Computed values

r2SCAN predicts that hexagonal InN (P63mc) with S substituting for 6.25% of the N atoms (2.0×10²¹ cm⁻³) (neutral dopants in a periodic supercell, undoped r2SCAN lattice parameters) (remark: not checked against measurements) has a change from spin-orbit coupling in the Fermi level's depth in the band (undoped host with as many electrons in rigid bands) of -0.002 eV.

r2SCAN gives BAs (F-43m) with 6.25% of the B atoms replaced by C (2.3×10²¹ cm⁻³) (neutral dopants in a periodic supercell, undoped r2SCAN lattice parameters) (remark: not checked against measurements) a change from spin-orbit coupling in the Fermi level's depth in the band (undoped host with as many electrons in rigid bands) of 0.000 eV.

r2SCAN predicts that AlSb:Be (F-43m, N_Be = 2.7×10²⁰ cm⁻³, 1.56% of Al sites) (ordered neutral dopants, lattice constants fixed at pristine r2SCAN+rVV10 values) (remark: not checked against measurements) has a change from spin-orbit coupling in the Fermi level's depth in the band (undoped host with as many holes in rigid bands) of 0.101 eV.

r²SCAN on r²SCAN+rVV10 geometries gives 2H-MoTe$_2$:Br (P63/mmc, [Br] = 4.1×10²⁰ cm⁻³, 1.56% of Te sites) (bulk van der Waals crystal, ordered neutral dopants, lattice fixed at undoped-host r2SCAN+rVV10 values, 3m site) (remark: not checked against measurements; another form is close in energy, and other methods may prefer it) a change from spin-orbit coupling in the Fermi level's depth in the band (undoped host with as many electrons in rigid bands) of -0.002 eV.

r²SCAN on r²SCAN+rVV10 geometries predicts that 2H-MoSe$_2$:Cl (P63/mmc, [Cl] = 5.0×10²⁰ cm⁻³, 1.56% of Se sites) (bulk van der Waals crystal, ordered neutral dopants, lattice fixed at undoped-host r2SCAN+rVV10 values, 3m site) (remark: not checked against measurements; another form is close in energy, and other methods may prefer it) has a change from spin-orbit coupling in the Fermi level's depth in the band (undoped host with as many electrons in rigid bands) of 0.000 eV.

r2SCAN gives heavily Sb-doped Si$_3$Ge (P-4m2) with 0.521% substitution on the Si sublattice (1.9×10²⁰ cm⁻³) (ordered alloy host, neutral dopants in a periodic supercell, site with 2 Si and 2 Ge neighbors, lattice fixed at undoped r2SCAN values, C$_{2v}$ site) (remark: not checked against measurements; another form is close in energy, and other methods may prefer it) a change from spin-orbit coupling in the Fermi level's depth in the band (undoped host with as many electrons in rigid bands) of 0.000 eV.

r2SCAN gives GaSb (F-43m) with 6.25% of the Sb atoms replaced by C (1.1×10²¹ cm⁻³) (ordered neutral dopants, lattice constants fixed at pristine r2SCAN+rVV10 values) (remark: not checked against measurements) a change from spin-orbit coupling in the Fermi level's depth in the band (undoped host with as many holes in rigid bands) of 0.197 eV.

r2SCAN gives the P-4m2 phase of GaAlAs$_2$ in which magnesium substitutes for 12.5% of the gallium atoms (1.4×10²¹ dopants per cm³) (ordered alloy, periodically repeated neutral dopants, lattice constants fixed at the undoped r2SCAN values) (remark: not checked against measurements) a change from spin-orbit coupling in the Fermi level's depth in the band (undoped host with as many holes in rigid bands) of 0.094 eV.

r2SCAN gives MgZnO$_2$:Si (space group Pmc2₁) with Si substituting 12.5% of Mg, [Si_Mg] = 2.6×10²¹ cm⁻³ (ordered alloy, periodically repeated neutral dopants, lattice constants fixed at the undoped r2SCAN values) (remark: not checked against measurements) a change from spin-orbit coupling in the Fermi level's depth in the band (undoped host with as many electrons in rigid bands) of 0.000 eV.